crystal & symmetry & method & b-axis hole effective mass [m_e] & hole effective mass at 20° from [10−1] [m_e] & effective mass of holes in the [101] direction [m_e] \\
\hline
AlSe3Y & #6 & r2SCAN+rVV10 & 0.73 & 0.82 & 2.0 \\